DFT results

compound  space group  system  functional  remark  result
amorphous mixed oxide of indium, gallium and zinc in the atomic proportions 2:1:2  -  Zn atom (bonded to 4 O; 3.30 Å from the defect) at an O vacancy (charge 0; the missing O was bonded to 1 In and 2 Ga; nearest metals Ga at 1.6 Å, Ga at 1.6 Å, In at 2.7 Å, Ga at 3.2 Å and Zn at 3.3 Å)  HSE06 on r2SCAN geometries  such values missed their lab check; a learned potential made the glass; the sign means little, as η is near 1  C_Q (e²qQ/h) of ⁶⁷Zn -18.8 MHz
a-Si3N4 surface at coverages of 4.3 nm⁻² for NH2 and 4.3 nm⁻² for NH  -  Cl atom (bonded to Si; accepting 2 H bonds from N; one of 2 alike) of intact adsorbed SiCl4, coverage 0.86 × 10¹⁴ cm⁻²  r2SCAN ΔSCF on r2SCAN+rVV10 geometries  not checked against measurements; one small patch, and a learned potential made the glass; the surface is metastable, as it has a lower form; a bond of the surface opens  Cl 2p3/2 binding energy shift relative to Cl bonded to Si in gas-phase SiCl4 -4.74 eV; initial-state term of ΔEB(Cl 2p3/2) relative to Cl attached to Si in SiCl4 gas -3.20 eV; final-state contribution to the Cl 2p3/2 core-level shift relative to Cl bonded to Si in gas-phase SiCl4 -1.54 eV
aqueous-phase Si–O bond scission in the SiO2 cluster model Si(OSiH3)F2-OSiH3 by HF in the presence of acetic acid  -  associative reaction path, 1 M etchant as a preformed complex, 3 added explicit waters  ωB97M-V/C-PCM//B3LYP-D4  this method missed its lab check  free energy of the pre-reaction complex with respect to the isolated reactants at 25 °C 36.1 kJ mol⁻¹; first transition-state free energy referenced to the reactants at infinite separation (silicon–fluorine bond formation, 25 °C) 56.1 kJ mol⁻¹; G(adduct intermediate) − G(separated reactants) at 25 °C 21.6 kJ mol⁻¹; Gibbs free energy of the product complex relative to the separated reactants at 25 °C 55.1 kJ mol⁻¹
IGZO  P2/m  V_O-V_Ga associate, Ga and Zn ordered in rows, charge 0, spin 1/2, on the O site with 2 Ga and 2 Zn at a mean 1.99 Å, about C1 symmetry, nucleus: Ga with 5 O at 1.88 to 2.12 Å, 3.86 Å from the atom with the most spin  r2SCAN on HSE06 geometries  the isotropic part lacks core polarization; in a test radical the isotropic part was over 25% off the all-electron value  isotropic hyperfine parameter a(⁶⁹Ga) -14.8 MHz; ⁶⁹Ga anisotropic hyperfine parameter b (A∥ = a + 2b) 1.48 MHz